Formula	Case	Functional	Remark	Result
Ru(0001) with 4.0 F per nm² on its terrace	etch step *RuO2 + *F → RuO2F(g) (the Ru is an adatom, and takes F from the terrace), 1.01 nm² cell	rev-vdW-DF2//r²SCAN+rVV10	not checked against measurements; a structure isn't fully relaxed	E_rxn to the adsorbed product state 0.44 eV
the reaction MoOCl4* → MoCl4* + O* on Mo(110)	-	r²SCAN+rVV10//rev-vdW-DF2	this method puts whole depositions too far uphill	ΔE_rxn (species adsorbed separately) -1.18 eV
decomposition of surface-bound CH3CH2CH to surface-bound CH3CH2C and hydrogen adatom on Rh(211)	-	RPBE//rev-vdW-DF2	not checked against measurements	ΔE_rxn (species adsorbed separately) -0.48 eV
reaction SiCl2N(C(CH3)(NCH3))(CH3)* → Me-amd* + SiCl2* on Sc/Si-terminated ScSi(010) (axes c < a < b)	Me-amd: N,N'-dimethylacetamidinate	r²SCAN+rVV10//rev-vdW-DF2	not checked against measurements; the program warned about an electronic state	ΔE_rxn (species adsorbed separately) -0.97 eV
amorphous TiO2 with 4.1 OH/nm²	reaction C2H3O2* + H2 → AcOH + H* at a full inhibitor layer of acetic acid (bound by AcOH + OH* → C2H3O2* + H2O; 4.1 per nm²), slab cell with a surface area of 1.46 nm²	r²SCAN+rVV10	this method missed its lab check on layers' densities and losses; one patch of a glass that a learned potential made	reaction energy from the separated reactants to the adsorbed products 1.14 eV; reaction energy between isolated reactants and isolated products 2.29 eV; desorption energy E_des of the gas-phase product 1.15 eV
silanol-terminated SiO2(101) in the α-cristobalite structure, α_OH = 4.9 OH/nm² (single silanols only)	reaction O-Ta(NMe2)4* + H → O-Ta(NMe2)3* + HNMe2 (ligand's removal by a hydrogen atom; following O-H* + Ta(NMe2)5 → O-Ta(NMe2)4* + HNMe2; the grafted Ta is bonded to one O of the surface), lateral cell area of 1.63 nm²	HSE06-D3(BJ)//r²SCAN+rVV10	not checked against measurements	E_rxn at the most stable site found (separated products vs. separated reactants) -1.12 eV
decomposition of surface-bound POF3 to surface-bound PF3 and oxygen adatom on Ir(111)	-	r²SCAN+rVV10//rev-vdW-DF2	not checked against measurements	ΔE_rxn (species adsorbed separately) -0.79 eV
amorphous Al2O3 with 7.2 OH/nm²	reaction AlMe3 → AlMe2* + Me* (AlMe3 = trimethylaluminium) at a full inhibitor layer of (dimethylamino)trimethylsilane (bound by SiMe3(NMe2) + H* → SiC3H9* + C2H7N; 2.7 per nm²), slab cell with a surface area of 1.11 nm²	HSE06-D3(BJ)//r²SCAN+rVV10	not checked against measurements; one patch of a glass that a learned potential made; the slab has a lower form	reaction energy from the separated reactants to the adsorbed products 0.17 eV
TiNF3* → TiNF2* + F* on N/Ti-terminated TiN(100)	-	RPBE//rev-vdW-DF2	this method puts whole depositions too far uphill	ΔE_rxn (species adsorbed separately) 0.41 eV
the reaction cyclo[CCHCHCHCHCH]* → cyclo[CCCHCHCHCH]* + H* on Si-terminated C54-TiSi2(111)	-	r²SCAN+rVV10//rev-vdW-DF2	not checked against measurements	ΔE_rxn (species adsorbed separately) -0.10 eV
the reaction SiH4* + Cl* → SiH3* + HCl* on Ni/Si-terminated NiSi(111)	-	r²SCAN+rVV10//rev-vdW-DF2	not checked against measurements	ΔE_rxn (species adsorbed separately) 0.73 eV
surface step SiCl2OC(CH3)(CHC(CH3)(O))* → SiClOC(CH3)(CHC(CH3)(O))* + Cl* on the Co/Si-terminated CoSi(100) surface	-	RPBE//rev-vdW-DF2	not checked against measurements	ΔE_rxn (species adsorbed separately) 0.52 eV
reaction Ta(N(CH3)2)2* → Ta(CH3NCH2)(N(CH3)2)* + H* on Al-terminated Al3Ta(110)	-	optB88-vdW//rev-vdW-DF2	this method puts whole depositions too far uphill	ΔE_rxn (species adsorbed separately) -0.01 eV
cleavage of SiFCH3* into CH3* and SiF* on IrSi(011) terminated by Si (axis convention b < a < c)	-	optB88-vdW//rev-vdW-DF2	not checked against measurements	ΔE_rxn (species adsorbed separately) 0.18 eV
loss of one H atom from adsorbed SiHI3 to the surface, forming SiI3* and H*, on Si-terminated NbSi2(10-12)	-	optB88-vdW//rev-vdW-DF2	not checked against measurements; an adsorbate has partly split	ΔE_rxn (species adsorbed separately) -0.39 eV
the reaction SiBr3I* → SiBr2I* + Br* on Si-terminated hexagonal MoSi2(10-11)	-	RPBE//rev-vdW-DF2	not checked against measurements; the surface itself rearranges	ΔE_rxn (species adsorbed separately) -0.61 eV
dissociation of adsorbed SiHCl into adsorbed SiCl and adsorbed H on the Ru/Si-terminated (110) surface of CsCl-type RuSi	-	r²SCAN+rVV10//rev-vdW-DF2	not checked against measurements	ΔE_rxn (species adsorbed separately) -0.04 eV
the reaction CN* → C* + N* on Ni-terminated δ-Ni2Si(100) (axes b < a < c)	-	optB88-vdW//rev-vdW-DF2	not checked against measurements	ΔE_rxn (species adsorbed separately) 1.59 eV
decomposition of *CCHCHCHC to *CHCHCHC and *C over γ-TiAl(110) with Al termination	-	rev-vdW-DF2	not checked against measurements	ΔE_rxn (species adsorbed separately) 0.16 eV
decomposition of surface-bound CH3N(CH2)CH2O to surface-bound CH3N(CH2)CHO and hydrogen adatom on Cu(111)	-	r²SCAN+rVV10//rev-vdW-DF2	not checked against measurements	ΔE_rxn (species adsorbed separately) -0.19 eV
CH2CC* dissociation to CH2C* + C* on β-Mo2N(001) (Mo/N termination)	-	optB88-vdW//rev-vdW-DF2	not checked against measurements; the program warned about an electronic state	ΔE_rxn (species adsorbed separately) -0.64 eV
clean (110) facet of W	reaction Mo(C6H6)2 → C12H11Mo* + H* (by C-H scission) at a full inhibitor layer of aniline (bound by aniline → C6H6N* + ½ H2; 2.0 per nm²), less one molecule per cell,, slab cell with a surface area of 1.48 nm²	optB88-vdW//r²SCAN+rVV10	not checked against measurements; a structure isn't fully relaxed	reaction energy from the separated reactants to the adsorbed products -4.00 eV
Si(100)-(2×1):F with one F on each dimer atom	etch step (*Ge)2(*GeF)SiF → the surface without it + SiF2(g) (SiF2 leaving, with its neighbour's F; Ge in place of three of the site's Si neighbours), A = 1.18 nm² per surface cell	rev-vdW-DF2//r²SCAN+rVV10	r2SCAN+rVV10 missed its lab check on desorption; for the first to leave a perfect terrace	net reaction energy after product desorption 2.30 eV
amorphous HfO2 with 6.7 OH per nm²	reaction O-H* + Hf(NMe2)4 → O-Hf(NMe2)3* + HNMe2 (Hf(NMe2)4 = tetrakis(dimethylamido)hafnium) at a full inhibitor layer of methoxytrimethylsilane (bound by SiMe3(OMe) + H* → SiC3H9* + CH4O; 2.5 per nm²), less one molecule per cell,, 1.19 nm² cell	HSE06-D3(BJ)//r²SCAN+rVV10	not checked against measurements; one patch of a glass that a learned potential made	reaction energy from the separated reactants to the adsorbed products -1.73 eV; reaction energy between isolated reactants and isolated products -1.64 eV